With DFT-r2SCAN, we obtain for RuPt$_{2}$Al$_{3}$ (space group P2/m) a cell length a of 4.113 Å, a b lattice parameter of 3.262 Å, a c of 6.525 Å, a density ρ of 11.44 g/cc, a mean NN distance of 2.607 Å and an average distance from Pt to its 14 nearest neighbors of 2.804 Å.
Calculations on a neutral In vacancy in In2AlP2Sb (space group P-3m1) (24-atom cell, from the pure elements) with PET-MAD-S 1.6 (machine-learned potential) yield a ΔE$_{f}$ of 0.93 eV.
With DFT-PBEsol, we obtain for S replacing N in titanium nitride (space group I4/mmm) (doped at 1 in 16, biaxially strained by +0.75% in the (001) plane) a substitution energy E$_{sub}$ of 2.88 eV.
With DFT-r2SCAN, we obtain for the (010) surface plane of MgZnO$_{2}$ (space group Cm) (8.2 Å thick film) a mean NN distance of 1.920 Å, a film thickness measured between the outermost atomic centers of 6.528 Å and a shortest interatomic distance d$_{min}$ of 1.860 Å.
With DFT-r2SCAN, we obtain for the (010) surface of TiW (space group Cmmm) (9.0 Å film) a computed electronic band gap of 0.00 eV.
With DFT-r2SCAN, we obtain for In2ScGaO6 (space group R3) a bulk modulus B$_{0}$ of 188 GPa.
With DFT-PBE, we obtain for La$_{2}$Br$_{5}$Cl (space group Pm) (remark: doubtful: it includes the strain energy of another functional's geometry) an enthalpy of mixing ΔH$_{mix}$ from the P63/m end members LaCl$_{3}$ and LaBr$_{3}$ of 3.360 meV atom⁻¹.
With DFT-PBEsol, we obtain for the (11$\bar{2}$0) surface plane of W$_{2}$MoTaN$_{4}$ (space group P3m1) (7.2 Å thick film) an E$_{vac}$ − E$_{F}$ of 4.50 eV.